1. Al5C3N in P6_3/mmc: DFT-r2SCAN hole polaron coupling constant α 2.1, electron Fröhlich coupling constant 0.77